| Crystal | System | Method | Effective coordination of P atoms | Average bond length of P [Å] | Effective coordination of O atoms | Average bond length of O [Å] |
|---|---|---|---|---|---|---|
| polar o-Hf0.5Zr0.5O2 co-doped on the cation sublattice with Sc (6.25%) and P (6.25%) | stress-free, one quasi-random Hf14Zr14Sc2P2O64 cell | r²SCAN+rVV10 | 4.2 | 1.609 | 3.0 | 2.055 |